First-principles data

Within ωB97X-D3(BJ), the gas-phase reaction HfCp2Cl2 + Si(NH2)3 → HfCp2Cl + SiCl(NH2)3 (second reactant: a molecular model of a K centre, which is a threefold Si with an unpaired electron; surface modeled: silicon nitride) is found to have a Hirshfeld stockholder charge on the first product's hafnium atom of 0.39 e, a distance between the newly bonded Si and Cl atoms in the second product of 2.07 Å, a second-product Mayer bond order for the newly created Si–Cl bond of 1.10 and a Si Hirshfeld charge (product 2) of 0.44 e.